DFT results

Q: What does PBEsol give for the band of the Ge-H stretch of GeH bonded to two Ge and two Si (one mode per cell) at the reacting site after the step GeH3* → GeH* + H2(g) (at two bonded surface atoms (Ge-GeH3 and Ge-H)) on Si(110) slab with H atoms on the remaining surface sites (supercell cross-section 1.3 nm²) (remark: the product may have lower forms)?
A: The ω_harm is 1980 cm^-1.

Task: estimate the r2SCAN+rVV10 result for the band of the rock of NH2 bonded to Si (the lower in wavenumber of 2 such; 2 modes per cell) at the reacting site after the step N-H* + MoF6 → N-MoF5* + HF on β-Si3N4(0001) with 6.0 NH2 and 6.0 NH per nm² (1.5 nm² cell) (remark: such values missed their lab check in r2SCAN+rVV10; the product may have lower forms; less sure, as it couples to atoms that were held).
Answer: harmonic freq. (intensity-weighted avg.) 808 cm^-1 and harmonic frequency with H replaced by D 640 cm^-1

Task: estimate the PBEsol at r2SCAN's lattice result for a carbon–sulfur defect pair (CSi–SO) in α-quartz silicon(IV) oxide (P3_221) (charge 0, C1 symmetry, local vibrational mode: the highest of 3, in a phonon gap) (remark: its lab check passed, but had no case like this).
Answer: harmonic vibrational wavenumber 992 cm^-1

Task: estimate the r2SCAN+rVV10 result for the band of the O-H stretch of hydrogen-bonded OH bonded to two Hf (3 modes per cell) on hydroxylated (-111) face of monoclinic-phase HfO2 with singly coordinated OH at 2.3 nm⁻², bridging OH at 2.3 nm⁻² and molecular H2O at 2.3 nm⁻² (supercell cross-section 1.3 nm²) (remark: such values missed their lab check in r2SCAN+rVV10).
Answer: harmonic freq. (intensity-weighted avg.) 3569 cm^-1 and harmonic frequency with H replaced by D 2598 cm^-1

Task: estimate the r2SCAN result for interstitial N in alpha-Al2O3 (R-3c) (charge 0, C1 symmetry, further mode above the host's phonon bands: the only one, largest on an Al with 6 O as neighbours).
Answer: harmonic vibrational wavenumber 917 cm^-1